{"formula": "ZnNi4O5", "sg": "Immm, No. 71", "case": "+2% biaxial strain parallel to (001)", "xc": "rigid-ion Morse (force field)", "ΔE vs. the undeformed cell [meV atom⁻¹]": 8.481, "mean biaxial stress (tension positive) [GPa]": 7.200}